Calculated properties

With r2SCAN+rVV10, we obtain for the reaction aniline → C6H6N* + H* (by C-H scission) on bare RuO2(110) (1.18 nm² cell) (remark: not checked against measurements; r2SCAN+rVV10's magnetism here may be an artefact) an energy of the adsorbed products relative to the separated reactants of -2.49 eV.

Calculations on CH₃CHCH₃* → CH₃CCH₃* + H* on N/Ti-terminated TiN(100) with optB88-vdW//rev-vdW-DF2 (remark: not checked against measurements) yield a reaction energy with each species adsorbed separately of 1.46 eV.

With rev-vdW-DF2//r2SCAN+rVV10, we obtain for the reaction HfCp(NMe2)3 → Hf(C5H5)(NMe2)2* + NMe2* (opening one of the surface's Si-N bonds; HfCp(NMe2)3 = (cyclopentadienyl)tris(dimethylamido)hafnium) on amorphous Si3N4 with 4.3 F and 4.3 NH per nm² (1.16 nm² cell) (remark: not checked against measurements; its edge-sharing tetrahedra may be unusually reactive; one patch of a glass that a learned potential made; the slab has a lower form) an energy of the adsorbed products relative to the separated reactants of -0.94 eV.

With rev-vdW-DF2, we obtain for PH₂* → PH* + H* on Co/Si-terminated CoSi(100) (remark: not checked against measurements) a reaction energy with each species adsorbed separately of -0.12 eV.

With rev-vdW-DF2//r2SCAN+rVV10, we obtain for the etch step *PtCl2 + *Cl → PtCl3(g) (the Pt is an adatom, and takes Cl from the terrace) on Pt(111) bearing 0.9 terrace Cl per nm² (1.07 nm² cell) (remark: not checked against measurements; its electronic state is in doubt; the open-shell product is less sure) an E_rxn to the isolated products of 3.76 eV and a desorption energy (E_des) of the gas-phase product of 3.78 eV.

With rev-vdW-DF2, we obtain for the dissociation step H₂* → 2H* on the Si-terminated t-WSi₂(112) surface (remark: not checked against measurements) a reaction energy with each species adsorbed separately of -1.08 eV.

Calculations on the reaction RuCp2* + H* → Ru(Cp)* + CpH* on Ru(10-11) with RPBE//rev-vdW-DF2 (remark: this method puts whole depositions too far uphill) yield a reaction energy with each species adsorbed separately of -1.79 eV.

Calculations on the elementary step Mo(CH₃NCH₂)* → Mo* + CH₃NCH₂* on the Si-terminated (112) surface of the tetragonal polymorph of MoSi₂ with r2SCAN+rVV10//rev-vdW-DF2 (remark: this method puts whole depositions too far uphill) yield a reaction energy with each species adsorbed separately of 0.86 eV.

With rev-vdW-DF2, we obtain for cyclo[CH(SiCl₃)CHCHCHCH]* → Cp* + SiCl₃* on Ni-terminated δ-Ni₂Si(100) (* = adsorbed, axes b < a < c) (remark: not checked against measurements) a reaction energy with each species adsorbed separately of -0.71 eV.

With rev-vdW-DF2, we obtain for the reaction Rh(acac)(cod)* + O* → Rh(acac)* + cyclo[CH(O)CH2CH2CHCHCH2CH2CH]* on Rh(111) (acac: acetylacetonate, cod: 1,5-cyclooctadiene) (remark: this method puts whole depositions too far uphill) a reaction energy with each species adsorbed separately of 1.38 eV.

Calculations on SiCl₃OC(CH₃)(CHC(CH₃)(O))_ad → acac_ad + SiCl₃_ad on RuSi(110) (CsCl prototype, Ru/Si termination) (acac: acetylacetonate) with r2SCAN+rVV10//rev-vdW-DF2 (remark: not checked against measurements; a lower, chelated state may have been missed) yield a reaction energy with each species adsorbed separately of -0.70 eV.

Calculations on Cl atom transfer from adsorbed Al(CH₃)Cl to the Al-terminated Al₃Ta(110) surface, leaving Al(CH₃)* with optB88-vdW//rev-vdW-DF2 (remark: this method puts whole depositions too far uphill) yield a reaction energy with each species adsorbed separately of 0.48 eV.

With rev-vdW-DF2//r2SCAN+rVV10, we obtain for the reaction Cl* + H* → HCl(g) (recombinative desorption) with one atom from each of two neighbouring top atoms that aren't dimerised (SiH-Cl and SiH-H) on otherwise H-covered Si(001)-2×1 with its in-plane lattice constant strained by −3.0% (2.22 nm² cell) (remark: not checked against measurements) an energy of reaction to the separated products of 0.80 eV, an E_rxn, adsorbed final state, no desorption of 0.68 eV and an E_des of the gaseous product of 0.12 eV.

Calculations on the surface reaction CHCOH_ads → CHCO_ads + H_ads on single-crystal Co(0001) with r2SCAN+rVV10//rev-vdW-DF2 (remark: not checked against measurements) yield a reaction energy with each species adsorbed separately of -0.31 eV.

Calculations on the reaction Ir(C2H4)2(acac)* + O* → Ir(C2H4)2* + CH3C(O)2CHC(CH3)O* on Ir(111) (acac: acetylacetonate) with optB88-vdW//rev-vdW-DF2 (remark: this method puts whole depositions too far uphill) yield a reaction energy with each species adsorbed separately of -0.28 eV.

With rev-vdW-DF2//r2SCAN+rVV10, we obtain for the etch step Br2(g) → 2 Br (each on 1 Ni) (Br2 breaking its Br-Br bond) on bare (100) facet of NiO (1.38 nm² cell) (remark: not checked against measurements; a structure isn't fully relaxed; its electronic state is in doubt; no Hubbard U) a reaction energy ΔE_r from the isolated reactants to the product of -1.88 eV.

Calculations on the reaction SiMe3(NEt2) → SiMe3* + NEt2* (SiMe3(NEt2) = (diethylamino)trimethylsilane) on clean (111) surface of copper (0.88 nm² cell) with rev-vdW-DF2//r2SCAN+rVV10 (remark: not checked against measurements) yield an energy of the adsorbed products relative to the separated reactants, with surface annealing of -0.19 eV.

Calculations on the reaction AlH(CH₃)₂I* + Cu* → AlH(CH₃)I* + Cu(CH₃)* on Al-terminated θ-CuAl₂(001) with optB88-vdW//rev-vdW-DF2 (remark: this method puts whole depositions too far uphill; the surface itself rearranges) yield a reaction energy with each species adsorbed separately of 0.09 eV.

With r2SCAN+rVV10//rev-vdW-DF2, we obtain for SiHBr(ads) → SiBr(ads) + H(ads) on C54-TiSi₂(131) (Si/Ti termination, a < b < c) (remark: not checked against measurements) a reaction energy with each species adsorbed separately of 0.99 eV.

Calculations on the reaction CH3N(CH3)CH2C(CH3)O* → CH3CCH2N(CH3)CH3* + O* on Al/Ni-terminated NiAl(110) with rev-vdW-DF2 (remark: not checked against measurements) yield a reaction energy with each species adsorbed separately of -0.18 eV.

With r2SCAN+rVV10//rev-vdW-DF2, we obtain for Mo(NH₃)I* dissociation to Mo(NH₃)* and I* on the Mo/N termination of β-Mo₂N(001) (remark: this method puts whole depositions too far uphill) a reaction energy with each species adsorbed separately of -0.11 eV.

With r2SCAN+rVV10, we obtain for the etch step *Al + *OH + HF(g) → *Al-F + H2O(g) (HF turning OH into H2O; once the site has reacted with 1 HF) on clean α-Al₂O₃(0001) (1.37 nm² cell) (remark: not checked against measurements; a surface atom is also pulled from its site) an E_rxn, isolated reactants to isolated products of 1.76 eV and a reaction energy from the separated reactants to the adsorbed products, before desorption of 0.37 eV.

Calculations on the reaction HCOOH → O2CH* + H* (by O-H scission) on amorphous HfO2 with 6.7 OH per nm² (1.19 nm² cell) with ωB97M-V//r2SCAN+rVV10 (remark: not checked against measurements; one patch of a glass that a learned potential made; other bonds change too) yield an energy of the adsorbed products relative to the separated reactants of -1.46 eV.

Calculations on the reaction CH3CH2I* → CH2CH2I* + H* on Mo(110) with RPBE//rev-vdW-DF2 (remark: not checked against measurements) yield a reaction energy with each species adsorbed separately of 0.40 eV.